Computed values

GGA-PBEsol predicts that AlPd5Hf in P4/mmm, tetragonal has a minimum optical phonon frequency ω_min at the Γ point (imaginary modes negative) of 108.7 1/cm, a ρ_ab (phonon-limited, 300 K) of 5.708 uOhm cm, a ρ_c (phonon-limited, 300 K) of 8.122 uOhm cm, an electron-phonon coupling constant λ of 0.091 and an electron mean free path at 300 K of 37.41 nm.
GGA-PBEsol predicts that InYSbAsO8 in I-4m2, tetragonal has a minimum optical phonon frequency ω_min at the Γ point (imaginary modes negative) of 50.94 1/cm, a mean electronic dielectric constant ε_∞ of 4.221, a n_∞ (orientational average) of 2.054 and a signed birefringence (n_ε − n_ω) of 0.167.
r²SCAN gives Mg5SSe4 in I4/mmm, tetragonal (biaxial ε_∥ = +1.5%, (001) plane) a minimum optical phonon frequency ω_min at the Γ point (imaginary modes negative) of 69.84 1/cm, a mean electronic dielectric constant ε_∞ of 5.577, a n_∞ (orientational average) of 2.362 and a signed birefringence (n_ε − n_ω) of -0.017.
PET-MAD-S 1.6 (machine-learned potential) predicts that Zn2CdMg2Te5 in I-4m2, tetragonal has a minimum optical phonon frequency ω_min at the Γ point (imaginary modes negative) of 34.11 1/cm.
SevenNet-l3i5 (machine-learned potential) gives Cr2W in Fd-3m, cubic a minimum optical phonon frequency ω_min at the Γ point (imaginary modes negative) of 70.62 1/cm.
PET-OMat-S (machine-learned potential) gives NbPdS2 in R-3m a minimum optical phonon frequency ω_min at the Γ point (imaginary modes negative) of 75.62 1/cm.
LDA gives In5P4Sb in I-4m2, tetragonal (biaxial ε_∥ = -3%, (001) plane) a minimum optical phonon frequency ω_min at the Γ point (imaginary modes negative) of 31.41 1/cm.
optB88-vdW gives Ta2SiGe3 in P3m1, trigonal a minimum optical phonon frequency ω_min at the Γ point (imaginary modes negative) of -32.51 1/cm.
GGA-PBEsol gives RaSrPd2O6 in P3m1 a minimum optical phonon frequency ω_min at the Γ point (imaginary modes negative) of -58.26 1/cm, a mean electronic dielectric constant ε_∞ of 5.622, a n_∞ (orientational average) of 2.371 and a signed birefringence (n_ε − n_ω) of 0.661.
r²SCAN gives SrPb5Te6 in C2/m (on the lattice of SrCa5Te6) a minimum optical phonon frequency ω_min at the Γ point (imaginary modes negative) of 37.08 1/cm.
r2SCAN+D3(BJ) predicts that InAlTe3 in Cmc21 has a minimum optical phonon frequency ω_min at the Γ point (imaginary modes negative) of 25.72 1/cm.
GGA-PBEsol gives Al4P3As in R3m, rhombohedral (biaxial ε_∥ = -1%, (0001) plane) a minimum optical phonon frequency ω_min at the Γ point (imaginary modes negative) of 66.05 1/cm, a mean phonon thermal conductivity κ_ph at a temperature of 300 K of 42.50 W/(m K), a κ_lat ⊥ c at 300 K of 49.78 W/(m K) and an orientation-averaged phonon thermal conductivity at 300 K for isotopically pure material of 42.50 W/(m K).
PET-OMat-S (machine-learned potential) predicts that Ga2AlAsSb2 in P3m1 (+1.5% uniaxial strain along [0001]) has a minimum optical phonon frequency ω_min at the Γ point (imaginary modes negative) of 44.01 1/cm.
PET-OMAD-S (machine-learned potential) predicts that AlCu2W in P4/mmm, tetragonal (remark: doubtful: it relaxed to a cell whose proportions differ from the given one's by over 8%) has a minimum optical phonon frequency ω_min at the Γ point (imaginary modes negative) of 120.0 1/cm.
PET-MAD-S 1.6+D3(BJ) (machine-learned potential) predicts that BiCaSrBr in R3m, rhombohedral has a minimum optical phonon frequency ω_min at the Γ point (imaginary modes negative) of 57.79 1/cm.
PET-OMat-S (machine-learned potential) predicts that MgScCuTe3 in P21/m has a minimum optical phonon frequency ω_min at the Γ point (imaginary modes negative) of 27.86 1/cm.